Calculated properties

We ran DD-PBE0 on HSE06 geometries on a substitutional Ni impurity at the Si site in 4H-carborundum (4H polytype, charge +1, spin 1/2, on the hexagonal site of Si, about Cs symmetry, nucleus: Ni with 4 C at 1.92 to 1.94 Å, part of the defect and with the most spin) (remark: transition-metal guests' couplings missed their lab check; the orbital term is left out, and may be large) and found that its dipolar hyperfine parameter T for ⁶¹Ni (A$_∥$ = A$_{iso}$ + 2T) is -44.3 MHz. When interstitial Ni in monoclinic HfO2 (space group P21/c) (charge -1, spin 1/2, about C1 symmetry, nucleus: Ni with 3 O at 1.94 to 2.14 Å and 5 Hf at 2.56 to 2.71 Å, part of the defect and with the most spin) is calculated with DD-PBE0 on HSE06 geometries (remark: transition-metal guests' couplings missed their lab check; this charge is never the stable one; the orbital term is left out, and may be large), the dipolar hyperfine parameter T for ⁶¹Ni (A$_∥$ = A$_{iso}$ + 2T) is 47.9 MHz.